Simulation summary

Compound & Symmetry & Theory & Magnetization M [μB per atom] \\
\hline
Au3 Cs1 Te3 & Pm-3n & r2SCAN+rVV10 & 0.00 \\
Ca1 Hg1 S4 Zn2 & I-42m & r2SCAN & 0.00 \\
Bi4Se3S3 & R3m & HSE06+D3 & 0.00 \\
Ag2MgSiTe4 & I-42m & r2SCAN & 0.00 \\
Cl6 Ta1 Tl1 & C2/c & r2SCAN+rVV10 & 0.00 \\
beta-niobium subnitride & - & r2SCAN+rVV10 & 0.00 \\
N7 Si4 Sr1 Y1 & P63mc & r2SCAN & 0.00 \\
Li4 Nb3 O12 Te1 & P1 & r2SCAN & 0.00 \\
Ba2 Ge1 Li1 & R3m & rev-vdW-DF2 & 0.00 \\
Ba7 O19 W4 & C2/m & HSE06 & 0.00 \\
AgCoF6 & P-1 & r2SCAN & 0.00 \\
Ga2 Ge1 O5 & I41/amd & r2SCAN & 0.00 \\
FeZn3 & Pm-3m & r2SCAN & 0.56 \\
MgSi2O5 & Pbam & r2SCAN & 0.00 \\
ordered MgGe0.5Si0.5As2 & I-4 & r2SCAN+rVV10 & 0.00 \\
half-Heusler CaAuBi & - & r2SCAN & 0.00 \\